According to mBEEF, Sc4SeS2 (space group R-3m) (remark: doubtful: it includes the strain energy of another functional's geometry) has a formation energy from the elements of -1.6 eV atom⁻¹.
According to PBEsol, In6WO12 (space group R-3) (under biaxial strain of +1.5% in the (11-20) plane, other dimensions fixed) (remark: doubtful: two programs disagree under PBEsol) has an E(ε) − E(0) of 5.761 meV per atom.
According to SOGGA11, Co2NiCu3Sn2 (space group Pm) (ε = +1% along [001], all other strain components zero) has a DOS near EF (about ±0.2 eV) of 0.800 states/eV per atom, a spin polarization near the Fermi level of -34.52 % and a maximum atom-resolved spin moment of 0.887 μB.
At the PBEsol level, TiNbSb (space group Pnma) shows a formation energy from the elements of -0.4 eV atom⁻¹.
At the PBEsol level, PbCdSe2 (space group I-42d) (remark: without LO-TO splitting) shows a highest phonon wavenumber at q = 0 (without LO–TO splitting) of 171 1/cm.
At the MACE-MPA-0 (machine-learned potential) level, PbCd2SeTe2 (space group I4/mmm) shows a second-order elastic constant C44 of 15.66 GPa, a Poisson's ratio (Hill) of 0.307, a longitudinal sound speed in the polycrystalline material of 3.068 km/s, a vt (polycrystal) of 1.618 km/s and a Debye characteristic temperature from elastic data of 174.7 K.
According to HSE06, Hg2GeSiAs4 (space group Fmm2) has a DOS near EF (about ±0.2 eV) of 0.057 states/eV per atom.
At the HSE06 level, SrAg2GeS3Se (space group P2_1) shows a formation energy from the elements of -0.8 eV atom⁻¹.
According to TM, rutile MoO2 (space group P4_2/mnm) (under biaxial strain of +0.75% in the (110) plane) has a net spin moment of 0.7 μ_B/atom.
According to MS-PBEl, C8H6Cl2N2 (space group Pca21) has an electron effective mass of 2.23 m0.
According to PET-OMat-S (machine-learned potential), FeCo8 (space group I4/mmm) has a cell volume per atom of 11 Å³ per atom.
At the r2SCAN level, Ca2Pt2Zn (space group Immm) shows a DOS near EF (about ±0.2 eV) of 0.385 states/eV per atom.
At the LDA level, Mn2Au3 (space group I4/mmm) (under biaxial strain of +3% in the (001) plane, other dimensions fixed) shows a DOS near EF (about ±0.2 eV) of 0.479 states/eV per atom, a spin polarization near the Fermi level of -30.29 %, a maximum atom-resolved spin moment of 3.668 μB, an E(ε) − E(0) of 26.43 meV per atom and an avg. in-plane stress (+ = tension) of 8.563 GPa.
According to MGGAC, CrCo2Ni9 (space group P4/mmm) has a DOS near EF (about ±0.4 eV) of 0.984 states/eV per atom, a spin polarization near the Fermi level of -41.16 % and a maximum atom-resolved spin moment of 2.573 μB.
According to PET-OMat-S (machine-learned potential), TiAuNiGa (space group F-43m) has a lowest Γ-point phonon frequency excluding acoustic modes (imaginary reported as negative) of 68.03 1/cm.
According to rVV10, Mn2Rh3Ge (space group P-3m1) has a calculated VBM–CBM gap of 0.0 eV.
At the PET-OMAD-S (machine-learned potential) level, NaBaHgBi (space group F-43m) shows a longitudinal sound speed in the polycrystalline material of 2.383 km/s, a vt (polycrystal) of 1.264 km/s and a Debye characteristic temperature from elastic data of 132.2 K.
At the rev-vdW-DF2 level, Nb2MoSe4Te2 (space group P3m1) (-1.5% [1-100] uniaxial strain) shows a cell volume per atom of 24 Å³ per atom.
According to PBEsol+SOC, AcAgTeO6 (space group P312) (remark: doubtful: a missing or small moment may come from starting with too little spin, or none) has a DOS near EF (about ±0.2 eV) of 0.905 states/eV per atom.
According to PBEsol, Cd2SnZn2Te5 (space group P1) (Cm order with 37% unlike pairs) has a ρ of 5.740 g/cm³ and an average nearest-neighbour interatomic distance of 2.711 angstrom.
At the PBEsol level, Gd4PtHg2Ga (space group Pmmm) (-1.5% [010] uniaxial strain) shows a d_max from Gd to its first coordination shell of 3.619 angstrom and a mean strain normal to the load axis of 0.560 %.
At the HSE06 level, Li2TlAsS4 (space group I-42m) (+1.5% biaxial strain in the (100) plane, other dimensions held) shows an average nearest-neighbour interatomic distance of 2.397 angstrom, a shortest bond length from Tl to its first coordination sphere of 3.194 angstrom and a d_max from Tl to its first coordination shell of 3.467 angstrom.
According to HISS, Co4Pd3Ni3 (space group P3m1) (-2% uniaxial strain along [11-20]) has a DOS near EF (about ±0.2 eV) of 0.266 states/eV per atom, a spin polarization near the Fermi level of -17.42 % and a maximum atom-resolved spin moment of 2.093 μB.
According to LDA, CrSI (space group Pmmn) has a net spin moment of 1.0 μ_B/atom.